When Pd6CuAu (P4/mmm) is calculated with r2SCAN (remark: metallic, and in good metals electrons carry most of the heat), the bulk over shear modulus is 3.55, the longitudinal sound speed is 4.38 km/s, the transverse sound speed is 1.98 km/s, the mean sound speed is 2.23 km/s, the Debye temperature is 271 K and the minimum lattice thermal conductivity is 0.77 W/(m K).

When MnPdSi (Pnma) is calculated with r2SCAN, the field gradient Vzz (Mn) is -0.98 ×10²¹ V/m², the field gradient's asymmetry (Mn) is 0.24, the quadrupole coupling size (Mn) is 7.82 MHz, the highest NQR line (Mn) is 2.32 MHz, the field gradient Vzz (Pd) is -1.41 ×10²¹ V/m² and the field gradient's asymmetry (Pd) is 0.41.